Relaxed structures from a DFT study of these cases:
- a 2-atom Mo cluster on bare hexagonal La2O3(0001)
- a single Mo adatom on bare hexagonal La2O3(0001)
- a 3-atom Mo cluster on bare hexagonal La2O3(0001)
- a 4-atom Mo cluster on bare hexagonal La2O3(0001)
- a 5-atom Mo cluster on bare hexagonal La2O3(0001)
- a 6-atom Mo cluster on bare hexagonal La2O3(0001)

They can include metastable forms and reference structures, such as a clean host or a free molecule. Learned potentials proposed many of the starting structures, and made any amorphous part.

A slab (La36Mo4O54), relaxed in r2SCAN+rVV10 with the first 45 atoms held:
94
Lattice="11.7859 0 0 -5.893 10.2069 0 0 0 28.8" pbc="T T F"
O 1.963 1.133 2
O 5.892 1.133 2
O 9.821 1.133 2
O -0.001 4.536 2
O 3.928 4.536 2
O 7.856 4.536 2
O -1.965 7.938 2
O 1.963 7.938 2
O 5.892 7.938 2
La -0.001 2.267 2.603
La 3.928 2.267 2.603
La 7.856 2.267 2.603
La -1.965 5.67 2.603
La 1.963 5.67 2.603
La 5.892 5.67 2.603
La -3.93 9.072 2.603
La -0.001 9.072 2.603
La 3.928 9.072 2.603
O 3.928 -0.001 4.106
O 7.856 -0.001 4.106
O 11.785 -0.001 4.106
O 1.963 3.401 4.106
O 5.892 3.401 4.106
O 9.821 3.401 4.106
O -0.001 6.804 4.106
O 3.928 6.804 4.106
O 7.856 6.804 4.106
La 1.963 1.133 5.585
La 5.892 1.133 5.585
La 9.821 1.133 5.585
La -0.001 4.536 5.585
La 3.928 4.536 5.585
La 7.856 4.536 5.585
La -1.965 7.938 5.585
La 1.963 7.938 5.585
La 5.892 7.938 5.585
O -0.001 2.267 6.241
O 3.928 2.267 6.241
O 7.856 2.267 6.241
O -1.965 5.67 6.241
O 1.963 5.67 6.241
O 5.892 5.67 6.241
O -3.93 9.072 6.241
O -0.001 9.072 6.241
O 3.928 9.072 6.241
O 5.891 1.141 7.997
O 0.001 4.534 8.043
O 3.934 4.528 8.008
O 7.848 4.53 8.01
O -1.966 7.936 8.031
O 1.963 7.937 8.035
O 5.892 7.93 8.001
O 1.972 1.146 8.06
O 9.813 1.143 8.059
La -0.002 2.264 8.723
La 3.942 2.273 8.675
La 7.843 2.274 8.675
La -1.98 5.658 8.686
La 1.982 5.66 8.683
La 5.891 5.679 8.674
La -3.952 9.064 8.693
La -0.004 9.084 8.659
La 3.953 9.063 8.693
O 5.898 10.148 10.048
O 3.939 6.772 10.12
O 7.846 6.779 10.128
O 7.744 0.005 10.207
O 5.886 3.381 10.17
O 2.041 3.477 10.197
O 9.748 3.47 10.183
O -1.855 10.2 10.21
O -0.015 6.86 10.287
La 3.981 4.486 11.643
La 7.798 4.49 11.644
La -1.97 7.98 11.64
La 1.969 7.99 11.623
La 2.003 1.144 11.661
La 5.893 1.132 11.698
La 9.779 1.147 11.653
La 5.896 7.92 11.664
La 0.011 4.521 11.783
O -0.003 2.227 12.037
O 3.946 9.096 12.142
O 5.885 5.663 12.241
O -3.94 9.096 12.163
O 3.944 2.25 12.278
O 7.842 2.255 12.279
O 2.154 5.715 12.434
O -2.184 5.697 12.467
O 0.004 9.139 12.607
Mo -1.265 6.098 14.24
Mo 1.487 6.156 14.319
Mo 0.041 7.99 14.303
Mo 0.118 4.616 15.23

A slab (La36Mo4O54), relaxed in r2SCAN+rVV10 with the first 45 atoms held:
94
Lattice="11.7859 0 0 -5.893 10.2069 0 0 0 28.8" pbc="T T F"
O 1.963 1.133 2
O 5.892 1.133 2
O 9.821 1.133 2
O -0.001 4.536 2
O 3.928 4.536 2
O 7.856 4.536 2
O -1.965 7.938 2
O 1.963 7.938 2
O 5.892 7.938 2
La -0.001 2.267 2.603
La 3.928 2.267 2.603
La 7.856 2.267 2.603
La -1.965 5.67 2.603
La 1.963 5.67 2.603
La 5.892 5.67 2.603
La -3.93 9.072 2.603
La -0.001 9.072 2.603
La 3.928 9.072 2.603
O 3.928 -0.001 4.106
O 7.856 -0.001 4.106
O 11.785 -0.001 4.106
O 1.963 3.401 4.106
O 5.892 3.401 4.106
O 9.821 3.401 4.106
O -0.001 6.804 4.106
O 3.928 6.804 4.106
O 7.856 6.804 4.106
La 1.963 1.133 5.585
La 5.892 1.133 5.585
La 9.821 1.133 5.585
La -0.001 4.536 5.585
La 3.928 4.536 5.585
La 7.856 4.536 5.585
La -1.965 7.938 5.585
La 1.963 7.938 5.585
La 5.892 7.938 5.585
O -0.001 2.267 6.241
O 3.928 2.267 6.241
O 7.856 2.267 6.241
O -1.965 5.67 6.241
O 1.963 5.67 6.241
O 5.892 5.67 6.241
O -3.93 9.072 6.241
O -0.001 9.072 6.241
O 3.928 9.072 6.241
O 1.97 1.141 8.003
O 5.878 1.141 8.035
O 9.82 1.126 8.035
O 0.003 4.534 8.021
O 3.924 4.527 8.003
O 7.861 4.544 8.022
O -1.97 7.93 8.021
O 1.969 7.942 8.034
O 5.891 7.939 8.034
La 0.001 2.259 8.669
La 3.923 2.271 8.674
La 7.854 2.27 8.697
La -1.956 5.664 8.679
La 1.972 5.673 8.668
La 5.882 5.658 8.677
La -3.924 9.087 8.676
La -0.005 9.072 8.697
La 3.928 9.071 8.7
O 7.811 0.024 10.108
O 0.08 0.026 10.158
O -1.942 3.41 10.161
O 1.967 3.4 10.156
O 5.875 3.472 10.174
O 3.943 6.722 10.155
O 0.003 6.782 10.162
O -2.036 10.181 10.178
O -3.914 6.797 10.287
La 0.061 4.501 11.607
La 5.891 1.134 11.669
La 1.963 1.167 11.654
La 9.826 1.164 11.663
La 3.9 4.52 11.654
La 7.859 4.54 11.718
La -1.967 7.932 11.719
La 1.939 7.918 11.663
La 5.869 7.95 11.665
O 3.895 9.091 12.121
O 3.936 2.263 12.243
O 7.853 2.265 12.215
O -0.002 9.075 12.219
O 0.002 2.269 12.268
O 1.965 5.667 12.267
O -1.821 5.59 12.422
O 5.771 5.629 12.495
O -3.953 9.2 12.507
Mo 6.704 6.237 14.302
Mo -4.02 8.105 14.308
Mo -2.455 5.934 14.521
Mo -3.329 6.491 16.354

A slab (La36Mo4O54, net moment 2 μB), relaxed in r2SCAN+rVV10 with the first 45 atoms held:
94
Lattice="11.7859 0 0 -5.893 10.2069 0 0 0 28.8" pbc="T T F"
O 1.963 1.133 2
O 5.892 1.133 2
O 9.821 1.133 2
O -0.001 4.536 2
O 3.928 4.536 2
O 7.856 4.536 2
O -1.965 7.938 2
O 1.963 7.938 2
O 5.892 7.938 2
La -0.001 2.267 2.603
La 3.928 2.267 2.603
La 7.856 2.267 2.603
La -1.965 5.67 2.603
La 1.963 5.67 2.603
La 5.892 5.67 2.603
La -3.93 9.072 2.603
La -0.001 9.072 2.603
La 3.928 9.072 2.603
O 3.928 -0.001 4.106
O 7.856 -0.001 4.106
O 11.785 -0.001 4.106
O 1.963 3.401 4.106
O 5.892 3.401 4.106
O 9.821 3.401 4.106
O -0.001 6.804 4.106
O 3.928 6.804 4.106
O 7.856 6.804 4.106
La 1.963 1.133 5.585
La 5.892 1.133 5.585
La 9.821 1.133 5.585
La -0.001 4.536 5.585
La 3.928 4.536 5.585
La 7.856 4.536 5.585
La -1.965 7.938 5.585
La 1.963 7.938 5.585
La 5.892 7.938 5.585
O -0.001 2.267 6.241
O 3.928 2.267 6.241
O 7.856 2.267 6.241
O -1.965 5.67 6.241
O 1.963 5.67 6.241
O 5.892 5.67 6.241
O -3.93 9.072 6.241
O -0.001 9.072 6.241
O 3.928 9.072 6.241
O 1.963 1.134 8.033
O 5.892 1.133 8.03
O 9.821 1.123 8.043
O 0.005 4.539 8.043
O 3.928 4.545 8.004
O 7.847 4.542 8.042
O -1.965 7.938 8.033
O 1.971 7.934 8.004
O 5.886 7.934 8.002
La -0.008 2.27 8.7
La 3.93 2.284 8.676
La 7.863 2.27 8.701
La -1.966 5.661 8.7
La 1.972 5.674 8.676
La 5.884 5.676 8.676
La -3.944 9.063 8.675
La 0.016 9.064 8.677
La 3.93 9.06 8.676
O 9.812 3.397 10.054
O 2.042 3.422 10.174
O 5.808 3.423 10.178
O 3.932 6.808 10.16
O 0.055 6.861 10.174
O 7.799 6.874 10.178
O 1.941 10.122 10.178
O 5.924 10.119 10.178
O 3.94 0.007 10.294
La 5.896 1.137 11.685
La 9.812 1.106 11.654
La 1.942 1.152 11.676
La 7.828 4.543 11.654
La 0.024 4.552 11.651
La 3.929 4.577 11.663
La -1.96 7.911 11.676
La 2 7.92 11.662
La 5.868 7.926 11.665
O -0.032 2.283 12.127
O 7.874 2.277 12.144
O -1.967 5.633 12.129
O 1.966 5.67 12.276
O 5.895 5.677 12.273
O 3.936 9.071 12.275
O 3.91 2.394 12.505
O -4.011 9.024 12.521
O 0.101 8.993 12.505
Mo 3.886 1.324 14.312
Mo -3.109 9.545 14.306
Mo -0.835 9.505 14.314
Mo 4.436 0.284 16.762

A slab (La36Mo4O54), relaxed in r2SCAN+rVV10 with the first 45 atoms held:
94
Lattice="11.7859 0 0 -5.893 10.2069 0 0 0 28.8" pbc="T T F"
O 1.963 1.133 2
O 5.892 1.133 2
O 9.821 1.133 2
O -0.001 4.536 2
O 3.928 4.536 2
O 7.856 4.536 2
O -1.965 7.938 2
O 1.963 7.938 2
O 5.892 7.938 2
La -0.001 2.267 2.603
La 3.928 2.267 2.603
La 7.856 2.267 2.603
La -1.965 5.67 2.603
La 1.963 5.67 2.603
La 5.892 5.67 2.603
La -3.93 9.072 2.603
La -0.001 9.072 2.603
La 3.928 9.072 2.603
O 3.928 -0.001 4.106
O 7.856 -0.001 4.106
O 11.785 -0.001 4.106
O 1.963 3.401 4.106
O 5.892 3.401 4.106
O 9.821 3.401 4.106
O -0.001 6.804 4.106
O 3.928 6.804 4.106
O 7.856 6.804 4.106
La 1.963 1.133 5.585
La 5.892 1.133 5.585
La 9.821 1.133 5.585
La -0.001 4.536 5.585
La 3.928 4.536 5.585
La 7.856 4.536 5.585
La -1.965 7.938 5.585
La 1.963 7.938 5.585
La 5.892 7.938 5.585
O -0.001 2.267 6.241
O 3.928 2.267 6.241
O 7.856 2.267 6.241
O -1.965 5.67 6.241
O 1.963 5.67 6.241
O 5.892 5.67 6.241
O -3.93 9.072 6.241
O -0.001 9.072 6.241
O 3.928 9.072 6.241
O 1.959 1.137 8.033
O 5.889 1.139 8.021
O 9.826 1.135 8.037
O -0.003 4.535 8.037
O 3.936 4.536 8.004
O 7.847 4.538 8.003
O -1.956 7.937 8.025
O 1.955 7.94 8.027
O 5.89 7.924 8.038
La 0.002 2.263 8.702
La 3.921 2.272 8.67
La 7.864 2.272 8.671
La -1.982 5.664 8.677
La 1.98 5.664 8.677
La 5.892 5.664 8.677
La -3.928 9.069 8.698
La 0.001 9.085 8.679
La 3.929 9.069 8.701
O 5.904 10.164 10.102
O 3.948 0.009 10.161
O 7.831 0.022 10.159
O 5.897 3.406 10.159
O 2.024 3.455 10.155
O 9.754 3.453 10.161
O 3.88 6.742 10.173
O -3.884 6.752 10.175
O -0.001 6.815 10.295
La 5.89 1.204 11.603
La 1.989 1.123 11.662
La 9.787 1.128 11.661
La 0 4.509 11.661
La 3.955 4.52 11.654
La 7.823 4.517 11.657
La -1.956 7.944 11.715
La 1.957 7.934 11.718
La 5.897 7.93 11.666
O -0.001 2.229 12.126
O -3.929 9.066 12.217
O 3.935 9.067 12.195
O 3.928 2.265 12.262
O 7.854 2.264 12.274
O 5.893 5.677 12.254
O -0.003 9.231 12.418
O -2.067 5.586 12.504
O 2.062 5.581 12.495
Mo -1.082 6.08 14.298
Mo 1.071 6.088 14.305
Mo 0.04 8.518 14.523
Mo -0.046 7.472 16.35

A slab (La36Mo4O54), relaxed in PBEsol with the first 45 atoms held:
94
Lattice="11.7859 0 0 -5.893 10.2069 0 0 0 28.8" pbc="T T F"
O 1.963 1.133 2
O 5.892 1.133 2
O 9.821 1.133 2
O -0.001 4.536 2
O 3.928 4.536 2
O 7.856 4.536 2
O -1.965 7.938 2
O 1.963 7.938 2
O 5.892 7.938 2
La -0.001 2.267 2.603
La 3.928 2.267 2.603
La 7.856 2.267 2.603
La -1.965 5.67 2.603
La 1.963 5.67 2.603
La 5.892 5.67 2.603
La -3.93 9.072 2.603
La -0.001 9.072 2.603
La 3.928 9.072 2.603
O 3.928 -0.001 4.106
O 7.856 -0.001 4.106
O 11.785 -0.001 4.106
O 1.963 3.401 4.106
O 5.892 3.401 4.106
O 9.821 3.401 4.106
O -0.001 6.804 4.106
O 3.928 6.804 4.106
O 7.856 6.804 4.106
La 1.963 1.133 5.585
La 5.892 1.133 5.585
La 9.821 1.133 5.585
La -0.001 4.536 5.585
La 3.928 4.536 5.585
La 7.856 4.536 5.585
La -1.965 7.938 5.585
La 1.963 7.938 5.585
La 5.892 7.938 5.585
O -0.001 2.267 6.241
O 3.928 2.267 6.241
O 7.856 2.267 6.241
O -1.965 5.67 6.241
O 1.963 5.67 6.241
O 5.892 5.67 6.241
O -3.93 9.072 6.241
O -0.001 9.072 6.241
O 3.928 9.072 6.241
O 1.966 1.132 8.005
O 5.89 1.146 8.008
O 9.817 1.119 8.016
O 0.009 4.546 8.018
O 3.932 4.547 7.981
O 7.859 4.535 7.995
O -1.977 7.933 8.008
O 1.969 7.935 7.964
O 5.884 7.929 7.981
La 1.972 5.681 8.639
La 5.9 5.666 8.631
La 0.009 9.066 8.626
La 3.923 9.059 8.639
La 0.003 2.264 8.683
La 3.914 2.289 8.653
La 7.868 2.279 8.653
La -1.97 5.654 8.654
La -3.955 9.073 8.653
O -1.938 3.38 9.992
O 5.867 3.42 10.088
O 2.041 3.495 10.101
O 3.924 6.805 10.122
O 7.825 6.818 10.086
O 5.852 10.094 10.098
O 0.055 6.938 10.154
O 1.875 10.095 10.154
O -1.91 10.173 10.223
La 5.951 1.146 11.521
La -1.947 7.882 11.52
La 5.79 7.907 11.549
La 9.862 1.102 11.569
La 0.05 4.516 11.568
La 7.832 4.548 11.555
La 3.903 4.64 11.55
La 1.936 7.954 11.641
La 2.051 1.083 11.861
O 7.91 2.279 12.026
O -1.948 5.617 12.018
O 0.023 2.254 12.056
O 1.944 5.696 12.187
O 5.891 5.671 12.17
O 3.896 9.076 12.184
O 4 2.465 12.346
O -4.064 8.911 12.346
O 0.067 9.033 12.601
Mo -1.195 9.761 13.966
Mo 4.323 1.806 14.228
Mo -3.333 8.96 14.228
Mo 2.443 0.856 15.001

A slab (La36Mo4O54), relaxed in rev-vdW-DF2 with the first 45 atoms held:
94
Lattice="11.7859 0 0 -5.893 10.2069 0 0 0 28.8" pbc="T T F"
O 1.963 1.133 2
O 5.892 1.133 2
O 9.821 1.133 2
O -0.001 4.536 2
O 3.928 4.536 2
O 7.856 4.536 2
O -1.965 7.938 2
O 1.963 7.938 2
O 5.892 7.938 2
La -0.001 2.267 2.603
La 3.928 2.267 2.603
La 7.856 2.267 2.603
La -1.965 5.67 2.603
La 1.963 5.67 2.603
La 5.892 5.67 2.603
La -3.93 9.072 2.603
La -0.001 9.072 2.603
La 3.928 9.072 2.603
O 3.928 -0.001 4.106
O 7.856 -0.001 4.106
O 11.785 -0.001 4.106
O 1.963 3.401 4.106
O 5.892 3.401 4.106
O 9.821 3.401 4.106
O -0.001 6.804 4.106
O 3.928 6.804 4.106
O 7.856 6.804 4.106
La 1.963 1.133 5.585
La 5.892 1.133 5.585
La 9.821 1.133 5.585
La -0.001 4.536 5.585
La 3.928 4.536 5.585
La 7.856 4.536 5.585
La -1.965 7.938 5.585
La 1.963 7.938 5.585
La 5.892 7.938 5.585
O -0.001 2.267 6.241
O 3.928 2.267 6.241
O 7.856 2.267 6.241
O -1.965 5.67 6.241
O 1.963 5.67 6.241
O 5.892 5.67 6.241
O -3.93 9.072 6.241
O -0.001 9.072 6.241
O 3.928 9.072 6.241
O 1.966 1.132 8.043
O 5.888 1.144 8.045
O 9.819 1.122 8.048
O 3.931 4.544 8.017
O 7.86 4.534 8.027
O -1.976 7.934 8.045
O 1.968 7.936 8
O 5.885 7.931 8.017
O 0.007 4.542 8.051
La 0.002 2.264 8.732
La 3.914 2.286 8.701
La 7.868 2.277 8.697
La -1.969 5.655 8.698
La 1.97 5.679 8.683
La 5.9 5.665 8.674
La -3.953 9.075 8.702
La 0.009 9.066 8.674
La 3.924 9.062 8.683
O -1.941 3.382 10.088
O 5.872 3.421 10.168
O 2.033 3.49 10.184
O 3.922 6.806 10.196
O 7.827 6.814 10.166
O 0.05 6.921 10.228
O 1.887 10.108 10.228
O 5.852 10.103 10.181
O -1.919 10.178 10.305
La 5.945 1.145 11.638
La -1.949 7.888 11.637
La 9.859 1.105 11.694
La 0.046 4.517 11.693
La 7.834 4.547 11.68
La 3.905 4.636 11.659
La 5.794 7.907 11.658
La 1.938 7.953 11.751
La 2.053 1.082 11.98
O 0.023 2.254 12.22
O 7.903 2.276 12.188
O -1.949 5.625 12.18
O 1.947 5.696 12.333
O 5.89 5.671 12.314
O 3.897 9.073 12.33
O 4.006 2.466 12.481
O -4.063 8.904 12.48
O 0.065 9.034 12.72
Mo -1.196 9.762 14.123
Mo 4.327 1.819 14.396
Mo -3.342 8.949 14.396
Mo 2.43 0.863 15.165

A slab (La36Mo4O54, net moment 2 μB), relaxed in PBEsol with the first 45 atoms held:
94
Lattice="11.7859 0 0 -5.893 10.2069 0 0 0 28.8" pbc="T T F"
O 1.963 1.133 2
O 5.892 1.133 2
O 9.821 1.133 2
O -0.001 4.536 2
O 3.928 4.536 2
O 7.856 4.536 2
O -1.965 7.938 2
O 1.963 7.938 2
O 5.892 7.938 2
La -0.001 2.267 2.603
La 3.928 2.267 2.603
La 7.856 2.267 2.603
La -1.965 5.67 2.603
La 1.963 5.67 2.603
La 5.892 5.67 2.603
La -3.93 9.072 2.603
La -0.001 9.072 2.603
La 3.928 9.072 2.603
O 3.928 -0.001 4.106
O 7.856 -0.001 4.106
O 11.785 -0.001 4.106
O 1.963 3.401 4.106
O 5.892 3.401 4.106
O 9.821 3.401 4.106
O -0.001 6.804 4.106
O 3.928 6.804 4.106
O 7.856 6.804 4.106
La 1.963 1.133 5.585
La 5.892 1.133 5.585
La 9.821 1.133 5.585
La -0.001 4.536 5.585
La 3.928 4.536 5.585
La 7.856 4.536 5.585
La -1.965 7.938 5.585
La 1.963 7.938 5.585
La 5.892 7.938 5.585
O -0.001 2.267 6.241
O 3.928 2.267 6.241
O 7.856 2.267 6.241
O -1.965 5.67 6.241
O 1.963 5.67 6.241
O 5.892 5.67 6.241
O -3.93 9.072 6.241
O -0.001 9.072 6.241
O 3.928 9.072 6.241
O 1.964 1.133 8.001
O 5.892 1.133 8
O 9.822 1.121 8.017
O 0.007 4.54 8.017
O 3.928 4.546 7.974
O 7.846 4.543 8.016
O -1.964 7.939 8.001
O 1.972 7.933 7.974
O 5.883 7.933 7.972
La 3.928 2.287 8.638
La 1.973 5.675 8.64
La 5.881 5.677 8.64
La -3.948 9.062 8.638
La 0.016 9.062 8.638
La 3.928 9.059 8.64
La -0.007 2.271 8.665
La 7.864 2.272 8.663
La -1.966 5.663 8.665
O 9.813 3.398 9.985
O 2.051 3.421 10.117
O 5.8 3.421 10.119
O 3.927 6.804 10.102
O 0.059 6.87 10.117
O 7.794 6.88 10.116
O 1.936 10.117 10.119
O 5.927 10.113 10.116
O 3.938 0.005 10.252
La 1.949 1.142 11.603
La 5.9 1.138 11.59
La 9.816 1.102 11.56
La 7.827 4.548 11.56
La 0.027 4.553 11.561
La 3.928 4.578 11.579
La -1.965 7.922 11.602
La 2 7.918 11.579
La 5.863 7.922 11.576
O -0.028 2.281 12.021
O 7.873 2.278 12.028
O -1.968 5.64 12.023
O 1.961 5.668 12.173
O 5.896 5.671 12.166
O 3.93 9.076 12.167
O 3.92 2.409 12.439
O 0.118 8.996 12.439
O -4.053 9.002 12.47
Mo 3.932 1.347 14.233
Mo -0.791 9.532 14.237
Mo -3.071 9.567 14.176
Mo 4.417 0.271 16.529

A slab (La36Mo4O54, net moment 2 μB), relaxed in rev-vdW-DF2 with the first 45 atoms held:
94
Lattice="11.7859 0 0 -5.893 10.2069 0 0 0 28.8" pbc="T T F"
O 1.963 1.133 2
O 5.892 1.133 2
O 9.821 1.133 2
O -0.001 4.536 2
O 3.928 4.536 2
O 7.856 4.536 2
O -1.965 7.938 2
O 1.963 7.938 2
O 5.892 7.938 2
La -0.001 2.267 2.603
La 3.928 2.267 2.603
La 7.856 2.267 2.603
La -1.965 5.67 2.603
La 1.963 5.67 2.603
La 5.892 5.67 2.603
La -3.93 9.072 2.603
La -0.001 9.072 2.603
La 3.928 9.072 2.603
O 3.928 -0.001 4.106
O 7.856 -0.001 4.106
O 11.785 -0.001 4.106
O 1.963 3.401 4.106
O 5.892 3.401 4.106
O 9.821 3.401 4.106
O -0.001 6.804 4.106
O 3.928 6.804 4.106
O 7.856 6.804 4.106
La 1.963 1.133 5.585
La 5.892 1.133 5.585
La 9.821 1.133 5.585
La -0.001 4.536 5.585
La 3.928 4.536 5.585
La 7.856 4.536 5.585
La -1.965 7.938 5.585
La 1.963 7.938 5.585
La 5.892 7.938 5.585
O -0.001 2.267 6.241
O 3.928 2.267 6.241
O 7.856 2.267 6.241
O -1.965 5.67 6.241
O 1.963 5.67 6.241
O 5.892 5.67 6.241
O -3.93 9.072 6.241
O -0.001 9.072 6.241
O 3.928 9.072 6.241
O 1.966 1.133 8.04
O 5.89 1.132 8.041
O 9.822 1.125 8.046
O 0.004 4.539 8.046
O 3.928 4.544 8.01
O 7.849 4.541 8.046
O -1.964 7.94 8.04
O 1.97 7.934 8.01
O 5.885 7.934 8.009
La -0.006 2.271 8.711
La 3.927 2.288 8.686
La 7.864 2.272 8.708
La -1.965 5.663 8.711
La 1.97 5.673 8.685
La 5.884 5.675 8.685
La -3.947 9.062 8.685
La 0.017 9.061 8.686
La 3.928 9.063 8.685
O 9.814 3.399 10.083
O 2.041 3.426 10.195
O 5.813 3.424 10.196
O 3.925 6.803 10.184
O 0.059 6.858 10.196
O 7.797 6.87 10.196
O 1.944 10.126 10.196
O 5.919 10.121 10.196
O 3.93 0 10.337
La 1.951 1.14 11.718
La 5.9 1.138 11.704
La 9.816 1.104 11.689
La 7.829 4.547 11.689
La 0.025 4.551 11.691
La 3.929 4.578 11.693
La -1.965 7.925 11.717
La 2.002 7.917 11.693
La 5.863 7.921 11.69
O -0.023 2.277 12.183
O 7.87 2.276 12.189
O -1.968 5.646 12.184
O 1.962 5.669 12.325
O 5.895 5.671 12.319
O 3.931 9.074 12.319
O 3.923 2.405 12.553
O -4.052 9.002 12.594
O 0.117 9 12.553
Mo -3.078 9.561 14.328
Mo 3.933 1.354 14.385
Mo -0.782 9.526 14.391
Mo 4.469 0.296 16.699

A slab (La36Mo5O54), relaxed in r2SCAN+rVV10 with the first 45 atoms held:
95
Lattice="11.7859 0 0 -5.893 10.2069 0 0 0 28.8" pbc="T T F"
O 1.963 1.133 2
O 5.892 1.133 2
O 9.821 1.133 2
O -0.001 4.536 2
O 3.928 4.536 2
O 7.856 4.536 2
O -1.965 7.938 2
O 1.963 7.938 2
O 5.892 7.938 2
La -0.001 2.267 2.603
La 3.928 2.267 2.603
La 7.856 2.267 2.603
La -1.965 5.67 2.603
La 1.963 5.67 2.603
La 5.892 5.67 2.603
La -3.93 9.072 2.603
La -0.001 9.072 2.603
La 3.928 9.072 2.603
O 3.928 -0.001 4.106
O 7.856 -0.001 4.106
O 11.785 -0.001 4.106
O 1.963 3.401 4.106
O 5.892 3.401 4.106
O 9.821 3.401 4.106
O -0.001 6.804 4.106
O 3.928 6.804 4.106
O 7.856 6.804 4.106
La 1.963 1.133 5.585
La 5.892 1.133 5.585
La 9.821 1.133 5.585
La -0.001 4.536 5.585
La 3.928 4.536 5.585
La 7.856 4.536 5.585
La -1.965 7.938 5.585
La 1.963 7.938 5.585
La 5.892 7.938 5.585
O -0.001 2.267 6.241
O 3.928 2.267 6.241
O 7.856 2.267 6.241
O -1.965 5.67 6.241
O 1.963 5.67 6.241
O 5.892 5.67 6.241
O -3.93 9.072 6.241
O -0.001 9.072 6.241
O 3.928 9.072 6.241
O 1.964 1.133 8.032
O 5.898 1.13 7.999
O 9.811 1.129 8.002
O -0.004 4.537 8.032
O 3.928 4.535 8.032
O 7.856 4.521 8.041
O -1.952 7.945 8.041
O 1.963 7.948 8.002
O 5.878 7.946 8.048
La -0.014 2.259 8.674
La 3.945 2.257 8.673
La 7.854 2.253 8.675
La -1.977 5.676 8.701
La 1.965 5.685 8.674
La 5.906 5.675 8.706
La -3.927 9.056 8.706
La 0.01 9.081 8.675
La 3.915 9.079 8.675
O -3.923 6.801 10.027
O 7.856 -0.001 10.155
O 3.992 0.066 10.179
O 11.731 0.084 10.185
O 5.865 3.312 10.179
O 9.856 3.316 10.188
O 0.091 6.817 10.188
O 3.827 6.807 10.185
O 1.944 3.413 10.301
La 1.972 1.105 11.661
La 5.919 1.118 11.677
La 9.779 1.116 11.658
La -0.025 4.55 11.676
La 3.957 4.543 11.66
La 7.861 4.497 11.658
La -1.93 7.954 11.658
La 1.957 7.983 11.658
La 5.859 7.957 11.664
O -1.989 5.684 12.109
O 5.924 5.683 12.084
O -3.926 9.038 12.084
O 7.859 2.263 12.271
O 0.004 9.072 12.272
O 3.923 9.075 12.253
O 4.04 2.202 12.514
O -0.132 2.203 12.571
O 1.954 5.816 12.571
Mo 0.729 2.69 14.311
Mo 3.066 2.765 14.289
Mo 1.963 4.827 14.311
Mo 0.615 4.181 16.344
Mo 2.443 3.125 16.63

A slab (La36Mo5O54), relaxed in r2SCAN+rVV10 with the first 45 atoms held:
95
Lattice="11.7859 0 0 -5.893 10.2069 0 0 0 28.8" pbc="T T F"
O 1.963 1.133 2
O 5.892 1.133 2
O 9.821 1.133 2
O -0.001 4.536 2
O 3.928 4.536 2
O 7.856 4.536 2
O -1.965 7.938 2
O 1.963 7.938 2
O 5.892 7.938 2
La -0.001 2.267 2.603
La 3.928 2.267 2.603
La 7.856 2.267 2.603
La -1.965 5.67 2.603
La 1.963 5.67 2.603
La 5.892 5.67 2.603
La -3.93 9.072 2.603
La -0.001 9.072 2.603
La 3.928 9.072 2.603
O 3.928 -0.001 4.106
O 7.856 -0.001 4.106
O 11.785 -0.001 4.106
O 1.963 3.401 4.106
O 5.892 3.401 4.106
O 9.821 3.401 4.106
O -0.001 6.804 4.106
O 3.928 6.804 4.106
O 7.856 6.804 4.106
La 1.963 1.133 5.585
La 5.892 1.133 5.585
La 9.821 1.133 5.585
La -0.001 4.536 5.585
La 3.928 4.536 5.585
La 7.856 4.536 5.585
La -1.965 7.938 5.585
La 1.963 7.938 5.585
La 5.892 7.938 5.585
O -0.001 2.267 6.241
O 3.928 2.267 6.241
O 7.856 2.267 6.241
O -1.965 5.67 6.241
O 1.963 5.67 6.241
O 5.892 5.67 6.241
O -3.93 9.072 6.241
O -0.001 9.072 6.241
O 3.928 9.072 6.241
O 1.966 1.133 7.976
O 5.87 1.088 7.985
O 9.849 1.128 8.031
O 0.017 4.514 8.02
O -1.935 7.979 7.988
O 1.928 7.953 8.002
O 3.936 4.542 8.075
O 5.892 7.931 8.086
O 7.83 4.55 8.161
La 3.927 2.234 8.691
La 7.824 2.183 8.657
La 0.032 2.252 8.68
La -1.907 5.735 8.657
La 1.945 5.707 8.7
La 5.84 5.698 8.707
La -3.897 9.095 8.693
La 0.009 9.069 8.729
La 3.877 9.065 8.7
O 7.87 0.057 10.072
O -0.051 6.726 10.107
O 3.745 6.897 10.085
O 5.884 3.114 10.185
O -1.858 3.357 10.247
O -3.671 6.956 10.197
O 0.152 0.065 10.276
O 3.764 0.111 10.274
O 1.996 3.259 10.276
La 7.923 4.497 11.286
La 3.828 4.53 11.628
O 5.871 5.695 11.64
La 5.857 8.046 11.617
La 9.899 1.169 11.694
La -0.001 4.473 11.714
La 1.979 7.926 11.705
La 1.981 1.143 11.809
La 5.876 1.161 11.765
La -2.002 7.918 11.781
O 0.006 9.059 12.1
O 1.901 5.658 12.191
O 3.904 9.138 12.157
O 7.932 2.236 12.435
O 0.026 2.263 12.405
O -1.952 5.596 12.477
O 3.942 2.289 12.69
O -3.957 9.086 12.672
Mo 6.324 5.494 13.679
Mo 7.127 3.167 14.124
Mo -3.119 5.832 14.192
Mo 5.003 3.206 14.288
Mo -4.125 7.733 14.279
